DFT results

Formula & Symmetry & Case & Theory & Remark & Result \\
\hline
AlF(OH) → Al(OH) + F (gas phase) & - & - & PBE0-D3(BJ)//ωB97X-D3(BJ) & not checked against measurements & energy required to break the bond at T = 0 K 4.60 eV \\
Si-I & - & complex formed by As at a substitutional site and interstitial N (As_Si–Nᵢ), charge +1, spin 1/2, about C1 symmetry, nucleus: As with 4 Si at 2.40 to 2.42 Å, part of the defect, 4.57 Å from the atom with the most spin & r2SCAN on HSE06 geometries & this charge is never the stable one & ⁷⁵As NQCC -17.3 MHz; site spin magnetisation (Voronoi-cell integration) 0.008 electrons \\
Si₃N₄ (amorphous, 4.3 NH₂ + 4.3 NH per nm²) & - & N atom (bonded to 2 C and Hf; one of 3 alike) of intact adsorbed Hf(NMe2)4, 0.86 nm⁻² coverage & HSE06 ΔSCF on r2SCAN+rVV10 geometries & its lab check passed, but had no case like this; one small patch, and a learned potential made the glass; the surface is metastable, as it has a lower form; a bond of the surface opens & BE(N 1s) relative to E_vac of the surface prior to adsorption (single-line experimental calibration) 402.27 eV; EB(N 1s) − EB(substrate N 1s) 1.20 eV \\
unpassivated, adsorbate-free Si(001) surface, 2×1 & - & reaction SiH2Cl2(g) → SiHCl2* + H* (dissociative adsorption; SiHCl2 goes to the Ge atom and H to the Si atom) at neighbouring atoms of two dimers in one row (bare Si and bare Ge), slab model with a 2.36 nm² lateral cell & RPBE//r2SCAN+rVV10 & not checked against measurements; the path was followed in a higher electronic state & reaction energy relative to the separated reactants -0.89 eV \\
gaseous FeCl & - & - & PBE0-D3(BJ) & a ground state's spin is unsure & distance from the central Fe to the ligand Cl atom 2.105 Å; IAO atomic charge at the Fe center 0.57 e; central-atom Fe charge from Bader charge analysis 0.61 e \\
In₂O₃ in the amorphous state & - & O atom (bonded to 4 In; 3.16 Å from the defect) at interstitial H (charge +1; as a hydroxyl; nearest metals In at 2.5 Å, In at 2.6 Å, In at 2.7 Å, In at 2.7 Å and In at 2.7 Å) & DFT-r2SCAN & not checked against measurements; a learned potential made the glass; without the cell's charged background, about 0.2 eV higher per unit of positive charge; with the core hole its sign may differ & initial-state O 1s core-level shift (CLS) from the mean O binding energy in the defect-free film 0.01 eV; O 1s binding energy shift in the initial-state approximation, relative to the same atom without the defect -0.02 eV \\
lanthanum-doped wurtzite ZnO (4.17% of the cation sites) with 2.08% compensating cation vacancies & - & fully relaxed Zn₄₅La₂O₄₈ supercell, one special quasi-random structure & r2SCAN+rVV10 & not checked against measurements & κ⊥ (static, perpendicular to c, fixed strain) 10.94; static k value along c at fixed strain 10.90 \\
defective monoclinic ZrO₂ (P21/c) containing non-charge-compensated O vacancies, 1.56% of O sites & - & pseudomorphic to the polar phase's (111) plane biaxially strained by 0%, adopting its own minimum-energy orientation, Zr₃₂O₆₃ cell & r2SCAN+rVV10 & the monoclinic phase is strongly distorted & average dynamical charge of Zr, Born (transverse) 5.31 e; average dynamical charge of O, Born (transverse) -2.70 e \\
BN & F-43m & vacancy of N, in its lowest form at each charge & DD-r2SCAN & not checked against measurements & relaxation volume in charge state -1 with the Fermi level at the valence band maximum -0.9 Å^3; defect relaxation volume in charge state -1 at EF = E_CBM -1.5 Å^3; lower bound over defect orientations of the formation energy change per unit tensile biaxial strain in the (001) plane, charge -1, Fermi level at VBM -124 meV/%; upper bound over defect orientations of the formation energy change per unit tensile biaxial strain in the (001) plane, charge -1, Fermi level at VBM 357 meV/%; lowest slope of formation energy vs. tensile strain among defect orientations, uniaxial stress along [110], charge -1, Fermi level at the valence band maximum -62 meV/%; maximum strain derivative of the defect formation energy over orientations, uniaxial tension along [110], charge state -1, Fermi level at the VBM 180 meV/% \\
gaseous SiMeCl2 & - & name: dichloro(methyl)silicon & ωB97X-D3(BJ) & - & Si Hirshfeld charge 0.29 e; sum of Hirshfeld atomic charges over the CH3 ligand -0.04 e; partial charge per Cl atom (Hirshfeld) -0.12 e; Hirshfeld Nα − Nβ for the Si atom 0.69; Hirshfeld spin on the Me ligand 0.11; Hirshfeld atomic spin population of each Cl 0.10 \\
aqueous-phase [Ru(NH₃)₅(OH)]+ & - & singlet octahedral complex & B3LYP-D4/C-PCM with no outer waters & - & O–H bond length for the most positively charged H 0.968 Å; zero-point vibrational energy 538.3 kJ/mol; coordination number of Ru 6 \\
hexagonal La2O3 & P-3m1 & vacancy of O, charge -2, spin 1, on the O site with 4 La at a mean 2.39 Å, about C3v symmetry, nucleus: O with 4 La at 2.31 to 2.44 Å, 2.42 Å from the atom with the most spin, mean of 3 alike & r2SCAN on HSE06 geometries & - & e²qQ/h for ¹⁷O 1.11 MHz; site spin magnetisation (Voronoi-cell integration) 0.128 electrons \\
amorphous Ga-Zn-O with Ga:Zn = 1:1 & - & Ga atom (bonded to 4 O at 1.77 to 1.90 Å), defect-free, melt-quenched sample 2 & HSE06 on r2SCAN geometries & such values missed their lab check; a learned potential made the glass & nuclear quadrupole coupling constant C_Q of ⁷¹Ga -17.7 MHz \\
Cu & Fm3̄m, no. 225 & Mg_Cu-C_i pair, supercell, N_sites = 108 & PBEsol on rescaled r2SCAN geometries & not checked against measurements & maximum binding energy among the configurations examined (attraction positive) 0.143 eV \\
slab model of the antipolar orthorhombic Pbca ZrO₂ (010) surface (free-standing, 6 cation layers) & - & indices based on a 10.1 × 5.3 × 5.1 Å unit cell, -3% in-plane biaxial strain, no adsorbates & r2SCAN+rVV10 & not checked against measurements & ECoN in cation layer 1 from the surface (mean of both sides) 4.9; ECoN in cation layer 2 from the surface (mean of both sides) 6.4; ECoN in cation layer 3 from the surface (mean of both sides) 6.6 \\
surface reaction Ir(cyclo[C(CHCH₃)CHCHCHCH])(cod)(ads) → Ir(cod)(ads) + cyclo[C(CHCH₃)CHCHCHCH](ads) on Ir(211) & - & cod: 1,5-cyclooctadiene & harmonic transition-state theory on r2SCAN+rVV10//rev-vdW-DF2 & the same calculation in rev-vdW-DF2 missed its lab check on barriers; the barrier may be far too high, as the path may not begin at the reactant's lowest pose & decadic logarithm of the forward rate coefficient in s⁻¹ at 200 °C 5.7; decadic logarithm of the forward rate coefficient in s⁻¹ at 300 °C 6.9; decadic logarithm of the forward rate coefficient in s⁻¹ at 400 °C 7.8; log10 of the reverse rate constant in s⁻¹ at 300 °C, per site at unit coverages -5.7 \\
reaction Co(EtCp)2* + O* → Co(cyclo[C(CHCH3)CHCHCHCH])(EtCp)* + OH* on Co(0001) & - & - & optB88-vdW//rev-vdW-DF2 & the same calculation in rev-vdW-DF2 missed its lab check; no saddle, and the path may rise further & forward barrier on the proposed reaction coordinate, measured from the reactants adsorbed apart from each other 1.01 eV \\
amorphous InGaZnO4 & - & O atom (bonded to 3 Ga; 3.64 Å from the defect) at interstitial H (charge +1; as a hydroxyl; nearest metals Zn at 2.5 Å, Ga at 2.5 Å, In at 2.6 Å, In at 3.4 Å and In at 3.4 Å) & DFT-r2SCAN & such values missed their lab check; a learned potential made the glass & ¹⁷O quadrupole coupling C_Q (eQV_zz/h) 4.83 MHz; quadrupolar asymmetry parameter ηQ 0.38 \\
BNi₄Y & P6/mmm, no. 191 & at the r2SCAN equilibrium geometry & DFT-r2SCAN & - & specific Sharvin conductance, (0001) plane 0.629 ×10¹⁵ S/m²; specific Sharvin conductance, (101̄0) plane 0.332 ×10¹⁵ S/m²; specific Sharvin conductance, (112̄0) plane 0.335 ×10¹⁵ S/m²; specific Sharvin conductance, (101̄1) plane 0.479 ×10¹⁵ S/m² \\
polar orthorhombic (Pca21) HfO₂ with Ba on 3.12% of the cation sites and compensating vacancies on 1.56% of the O sites & - & uniform switching with polar-spacer interchange, (001) film, ε_biax = +2%, one quasirandom Hf₃₁BaO₆₃ cell & DFT (LDA) & not checked against measurements & energy barrier to polarisation reversal, ΔEb 30.4 meV per formula unit; energy difference between the reversed and initial states at fixed dopant positions 21.4 meV per formula unit; spontaneous polarization Ps (half the switched charge along c) 46.0 μC cm⁻² \\
Rh & Fm3̄m, no. 225 & Ag_Rh at the 60° 1/2⟨110⟩ dislocation, slip vector 1/2⟨110⟩ on (111), line sense along ⟨110⟩, one defect per 8.0 Å of dislocation length & DFT-PBEsol & - & dNN(Ag) in the bulk 2.7 Å; Löwdin atomic charge on Ag (bulk) 0.50 e \\
bare C54-TiSi2(001) & - & reaction Ru(chd)(CO)3 → Ru(CO)3* + chd* (with further changes of bonds; Ru(chd)(CO)3 = tricarbonyl(1,3-cyclohexadiene)ruthenium), 1.57 nm² cell & RPBE//r2SCAN+rVV10 & not checked against measurements; other bonds change too; the slab has a lower form & ΔEr for forming the adsorbed products from the non-interacting reactants -0.42 eV \\
gas-phase reaction between CrO₂Cl₂ and SiH₂ yielding the insertion product CrO₂(SiH₂Cl)Cl & - & - & PW6B95-D3(BJ)//ωB97X-D3(BJ) & the same calculation in ωB97M-V missed its lab check on transition metals' reaction enthalpies; a species has a lower, rearranged form & molar reaction enthalpy ΔrH at T = 298 K -283.6 kJ/mol \\
a-Si₂N₂O with mixed termination (1.7 NH₂ + 3.4 OH + 3.4 NH per nm²) & - & SiHCl3 adsorbed, 1.18 nm² of surface per supercell & transition-state theory on optB88-vdW//r2SCAN+rVV10 & not checked against measurements; includes a surface proton's move; one patch of a glass that a learned potential made; the slab has a lower form & log10 of the molecular desorption rate constant in s⁻¹ at 150 °C 12.4 \\